Simulation summary

clean Pt(111) surface, one impact of a neutral 14.3 eV Xe atom, incidence angle 45° from the surface normal, impact parameters 1.31 and 1.61 Å to two top-layer Pt atoms, slab at 0 K, at peak force on the projectile by r²SCAN+rVV10 on r²SCAN geometries (remark: not checked against measurements; one trajectory, not a mean) -> potential energy relative to the slab at rest and the projectile at infinity 5.22 eV
NiSi₂ [Fm3̄m], freestanding 0.93 nm thick membrane with (111) surface orientation, made, atomic layers: 9, termination: Si on Ni (both surfaces), as-cut outer layer spacing: 0.78 Å by RPBE on rescaled r²SCAN geometries (remark: not checked against measurements) -> energy per atom relative to the bulk crystal at 0 K 0.158 eV/atom, energy relative to bulk, normalised to the nominal surface area (T = 0 K) 0.88 J m⁻²
surface decomposition of SiCl₃N(CH₃)₂* to SiCl₂N(CH₃)₂* + Cl* on the Si termination of CoSi₂(111) by optB88-vdW//rev-vdW-DF2 (remark: the same calculation in rev-vdW-DF2 missed its lab check) -> ETS − EIS, with the adsorbed reactant as initial state 0.94 eV, saddle-point energy with respect to the gaseous reactant 0.17 eV
bare TiN(100), reaction Mo(cht)(CO)3 → Mo(cht)(CO)2* + CO* (Mo(cht)(CO)3 = tricarbonyl(cycloheptatriene)molybdenum) at a full inhibitor layer of butanethiol (bound by BuSH → C4H9S* + ½ H2; 5.6 per nm²), less one molecule per cell,, 1.78 nm² cell by optB88-vdW//r²SCAN+rVV10 (remark: not checked against measurements; from a constrained structure, not a true saddle; the reference layer relaxed to a lower form) -> transition-state energy relative to the separated reactants 3.60 eV, Ea from the adsorbed state 4.34 eV, ΔE‡ shift of the TS level by the inhibitor (inhibited − uninhibited, best site on each) 4.45 eV
isolated neutral O–Te atom pair, state: lowest found, energy reference: free atoms by scalar-relativistic Hartree-Fock (remark: not checked against measurements) -> E_int at R = 1.1 Å 42.87 eV, E_int at R = 1.2 Å 24.10 eV, E_int at R = 1.3 Å 12.63 eV, E_int at R = 1.4 Å 5.865 eV, E_int at R = 1.5 Å 2.071 eV, E_int at R = 1.6 Å 0.130 eV
methylated a-SiO₂ slab modeling SiOCH, bearing 2.8 Si-CH₃ groups and 1.4 OH groups per nm², Si2Cl6 adsorbed, surface cell area 1.45 nm², p = 10 Pa by transition-state theory on optB88-vdW//r²SCAN+rVV10 (remark: not checked against measurements; one patch of a glass that a learned potential made; the slab may have a lower form) -> log10(θ) at adsorption-desorption equilibrium for the intact molecule, 250 °C, reactions ignored -6.6
tetragonal (P42/nmc) Hf0.5Zr0.5O2 with S on 3.12% of the anion sites, stress-free, one quasi-random Hf16Zr16O62S2 cell by r²SCAN+rVV10 (remark: the tetragonal cell is distorted, and is tetragonal only on average; the cell is held, and may deform if free) -> average transverse effective charge Z*T of Hf 5.28 e, average transverse effective charge Z*T of Zr 5.32 e, average transverse effective charge Z*T of O -2.68 e, average transverse effective charge Z*T of S -1.83 e
N_i at the (011) twin boundary in MnP-type NiSi, one solute per 0.66 nm² of boundary area by r²SCAN (remark: not checked against measurements) -> free-surface minus interface segregation energy per solute atom (Rice-Wang, negative = embrittling), with the most stable site on either fracture surface -1.68 eV, change in work of separation per area, solute in the most favourable surface site on either side of the fracture -0.41 J m⁻², free surface segregation energy E_seg (bulk NiSi interstitial reference, solute in its lowest-energy site on either fracture surface, exothermic negative) -1.93 eV